Calculated properties

When cation-deficient wurtzite Al0.75Sc0.25N with 2.08% of cation sites vacant to compensate Si on 6.25% of cation sites ((0001) thin film under -3% biaxial strain, one quasirandom Al32Sc12Si3N48 supercell) is calculated with r2SCAN+rVV10, the effective coordination number of N is 3.6 and the mean bond length of N is 1.888 Å.

When wurtzite GaN with Li on 8.33% of the cation sites and Hf on 16.7% of the cation sites (stress-free, one quasi-random Ga36Hf8Li4N48 cell) is calculated with r2SCAN+rVV10, the effective coordination number of N is 3.9 and the mean bond length of N is 1.972 Å.

When planar-constrained hexagonal h-GaN with 12.5% of the cations replaced by Li and 12.5% by Nb (no applied stress, one SQS realization with cell contents Ga36Li6Nb6N48) is calculated with r2SCAN+rVV10, the effective coordination number of N is 3.8 and the mean bond length of N is 1.966 Å.

When (Ca, Zr)-codoped w-GaN with Ca on 16.7% and Zr on 16.7% of cation sites (no applied stress, one SQS realization with cell contents Ga32Ca8Zr8N48) is calculated with r2SCAN+rVV10, the effective coordination number of N is 3.6 and the mean bond length of N is 1.998 Å.

When (Sr, Hf)-codoped w-GaN with Sr on 25% and Hf on 25% of cation sites (no applied stress, one SQS realization with cell contents Ga24Sr12Hf12N48) is calculated with r2SCAN+rVV10, the effective coordination number of N is 3.1 and the mean bond length of N is 2.007 Å.

We ran r2SCAN+rVV10 on planar-constrained hexagonal h-AlN with 4.17% of the cations replaced by Mg and 2.08% by Ta (no applied stress, one SQS realization with cell contents Al45Mg2TaN48) and found that its effective coordination number of N is 4.7 and its mean bond length of N is 1.952 Å.

When zinc blende Al0.75Sc0.25N doped with Si on 12.5% of cation sites, charge-compensated by cation vacancies on 4.17% of cation sites (no applied stress, one SQS realization with cell contents Al28Sc12Si6N48) is calculated with r2SCAN+rVV10, the effective coordination number of N is 3.5 and the mean bond length of N is 1.896 Å.

We ran r2SCAN+rVV10 on wurtzite AlN with In on 12.5% of the cation sites and La on 12.5% of the cation sites (stress-free, one quasi-random Al36In6La6N48 cell) and found that its effective coordination number of N is 3.5 and its mean bond length of N is 1.936 Å.

We ran r2SCAN+rVV10 on wurtzite AlN with Zn on 8.33% of the cation sites and Hf on 8.33% of the cation sites ((0001) film at -2% biaxial strain, one quasi-random Al40Zn4Hf4N48 cell) and found that its effective coordination number of N is 3.9 and its mean bond length of N is 1.893 Å.

We ran r2SCAN+rVV10 on ZB Al0.83Sc0.17N containing 16.7% gadolinium (cation basis) (no applied stress, one SQS realization with cell contents Al32Sc8Gd8N48) and found that its effective coordination number of N is 3.6 and its mean bond length of N is 1.963 Å.

We ran r2SCAN+rVV10 on Al0.75Sc0.25N in the flat-layer P6_3/mmc-type hexagonal structure (planarity imposed), 8.33% of cation sites occupied by Y (no applied stress, one SQS realization with cell contents Al32Sc12Y4N48) and found that its effective coordination number of N is 4.4 and its mean bond length of N is 2.019 Å.

When B1-phase AlN with Mg occupying 8.33% and Si occupying 8.33% of cation sites (no applied stress, one SQS realization with cell contents Al40Mg4Si4N48) is calculated with r2SCAN+rVV10, the effective coordination number of N is 5.9 and the mean bond length of N is 2.014 Å.

We ran r2SCAN+rVV10 on layered hexagonal (held flat) Al0.83Sc0.17N with La on 16.7% of the cation sites (stress-free, one quasi-random Al32Sc8La8N48 cell) and found that its effective coordination number of N is 3.6 and its mean bond length of N is 1.993 Å.

We ran r2SCAN+rVV10 on layered hexagonal (held flat) GaN with Zn on 4.17% of the cation sites and Si on 4.17% of the cation sites (stress-free, one quasi-random Ga44Zn2Si2N48 cell) and found that its effective coordination number of N is 3.5 and its mean bond length of N is 1.929 Å.

When (Sr, Zr)-codoped w-AlN with Sr on 4.17% and Zr on 4.17% of cation sites (no applied stress, one SQS realization with cell contents Al44Sr2Zr2N48) is calculated with r2SCAN+rVV10, the effective coordination number of N is 3.8 and the mean bond length of N is 1.904 Å.

We ran r2SCAN+rVV10 on rock salt Al0.75Sc0.25N with B on 12.5% of the cation sites (stress-free, one quasi-random Al30Sc12B6N48 cell) and found that its effective coordination number of N is 4.0 and its mean bond length of N is 1.881 Å.